Calculated properties

## YbRu$_{2}$Ge$_{2}$ in I4/mmm
r²SCAN results
DOS at the Fermi level: 1.13 per eV per atom

## Zn6Sb in P4/mmm
r²SCAN results
DOS at the Fermi level: 0.32 per eV per atom

## Co$_{4}$Si$_{5}$ in P2$_{1}$/m
r²SCAN results
DOS at the Fermi level: 0.19 per eV per atom

## TbRuB2 in Pnma
r²SCAN results
DOS at the Fermi level: 0.65 per eV per atom

## Ca$_{2}$MgAu$_{2}$In$_{3}$ in Cm
r²SCAN results
DOS at the Fermi level: 0.34 per eV per atom

## MnFe in C2/m
r²SCAN results
DOS at the Fermi level: 0.65 per eV per atom

## Ca$_{2}$Rh$_{5}$B$_{2}$Sb in P4/mbm
r²SCAN results
DOS at the Fermi level: 0.45 per eV per atom

## U$_{3}$Pt$_{3}$Sn$_{4}$ in I$\bar{4}$3d
r²SCAN results
DOS at the Fermi level: 0.97 per eV per atom